Computed values

HoCeCs<sub>2</sub>Se<sub>4</sub> (P-3m1); HSE (remark: 4f levels left out); calculated min. direct gap 2.89 eV